First-principles data

* HfRu2Ge (space group Fm-3m), (110) surface, 8.8 Å film: r2SCAN+SOC density of states within about 0.2 eV of the Fermi level 0.459 states/eV per atom
* PdV, (001)-oriented slab, thickness ≈ 12 Å: HSE03 density of states within about 0.2 eV of the Fermi level 1.151 states/eV per atom